Simulation summary

Within r2SCAN, tin at the antimony position in hexagonal CsHgSb in #194 (dopant: Sn, 12.5%) is found to have an a-axis length of 4.920 Å, a lattice constant c of 11.70 Å, an avg. dopant–NN distance (3 neighbors) of 2.830 Å and a volumetric strain based on volume per atom of 0.104 %.

Sc2InN3 in I4/mmm was studied in PBE, where its a-axis length equals 3.230 Å, its lattice constant c equals 13.82 Å, its crystal density equals 5.686 g/cm^3, its mean distance to the closest neighbouring atom equals 2.234 Å and its average distance from In to its 6 nearest neighbors equals 2.314 Å.

Within PBE, phosphorus at the selenium position in B1 MgSe (site fraction 1/27) is found to have an a-axis length of 5.504 Å, an avg. dopant–NN distance (6 neighbors) of 2.668 Å and a volumetric strain based on volume per atom of -0.273 %.

Cd substituting for Pd in Pd in Fm-3m (1 in 27) was studied in PBEsol, where its a-axis length equals 3.885 Å, its avg. dopant–NN distance (12 neighbors) equals 2.759 Å and its volumetric strain based on volume per atom equals 0.958 %.

Within PBEsol, monoclinic ordered Ge₀.₅Si₄.₅C in #6 is found to have an a-axis length of 6.269 Å, a unit-cell parameter b of 3.553 Å and a lattice constant c of 8.771 Å.

Nickel at the cobalt position in tetragonal CoAgAl₂ in #123 (-3% biaxial strain in the (001) plane (indexed on the ordered cell), 25% Ni doping) was studied in PBEsol, where its a-axis length equals 2.764 Å, its lattice constant c equals 7.054 Å, its avg. dopant–NN distance (8 neighbors) equals 2.445 Å and its volumetric strain based on volume per atom equals 0.479 %.

Experiment gives Mo (Im-3m) a = 3.147 Å (bcc, high-purity compact metal) and a density of 10.2 g/cm³ (bcc, 298 K). bcc Mo was studied in PBE, where its a-axis length equals 3.163 Å, its crystal density equals 10.07 g/cm^3, its mean distance to the closest neighbouring atom equals 2.739 Å and its average distance from Mo to its 8 nearest neighbors equals 2.739 Å.

Within PBE+D3(BJ), arsenic at the sulfur position (site 6 of 7) in trigonal ordered SnS₁.₄Se₀.₆ in #156 (dopant: As, 4.76%) is found to have an a-axis length of 3.746 Å, a lattice constant c of 28.61 Å, an avg. dopant–NN distance (3 neighbors) of 2.699 Å and a volumetric strain based on volume per atom of -1.078 %.

Within PBE, oxygen at the boron position (site 1 of 2) in orthorhombic ZrAlB₄ in #47 (site fraction 1/16) is found to have an a-axis length of 3.129 Å, a unit-cell parameter b of 3.450 Å, a lattice constant c of 5.414 Å, an avg. dopant–NN distance (3 neighbors) of 1.813 Å and a volumetric strain based on volume per atom of 3.041 %.

orthorhombic Au₃In₃Sb₂ in #25 was studied in PBE, where its a-axis length equals 5.005 Å, its unit-cell parameter b equals 8.542 Å, its lattice constant c equals 4.929 Å, its crystal density equals 9.290 g/cm^3, its mean distance to the closest neighbouring atom equals 2.799 Å and its average distance from In to its 4 nearest neighbors equals 2.868 Å.

Within PBE, Al substituting for Si (site 1 of 2) in alpha-Si3N4 in P31c (1 in 12) is found to have an a-axis length of 7.861 Å, a lattice constant c of 5.668 Å, an avg. dopant–NN distance (4 neighbors) of 1.847 Å and a volumetric strain based on volume per atom of 1.566 %.

Within PBE+D3(BJ), antimony at the sulfur position (next to 3 Re) in hexagonal VReS₄ in #187 (dopant: Sb, 6.25%) is found to have an a-axis length of 3.130 Å, a lattice constant c of 11.70 Å, an avg. dopant–NN distance (3 neighbors) of 2.831 Å and a volumetric strain based on volume per atom of 2.213 %.

Ge substituting for As (site 2 of 5) in In5GaPAs5 in P3m1 (1 in 15) was studied in PBEsol, where its a-axis length equals 4.234 Å, its lattice constant c equals 20.72 Å, its avg. dopant–NN distance (4 neighbors) equals 2.583 Å and its volumetric strain based on volume per atom equals -0.040 %.

orthorhombic ordered Mo₀.₇₅W₀.₂₅Si₂ in #71 was studied in PBEsol, where its a-axis length equals 4.520 Å, its unit-cell parameter b equals 7.821 Å, its lattice constant c equals 9.038 Å, its crystal density equals 7.239 g/cm^3, its mean distance to the closest neighbouring atom equals 2.586 Å and its minimum interatomic distance equals 2.574 Å.

Sn substituting for In (next to 1 In and 3 Te) in In2TeSe in P63mc (1 in 16) was studied in r2SCAN+D3(BJ), where its a-axis length equals 4.183 Å, its lattice constant c equals 17.46 Å, its avg. dopant–NN distance (4 neighbors) equals 2.882 Å and its volumetric strain based on volume per atom equals 0.191 %.

In2GaPAs2 in P1 was studied in PBE, where its a-axis length equals 4.220 Å, its unit-cell parameter b equals 7.319 Å and its lattice constant c equals 11.15 Å.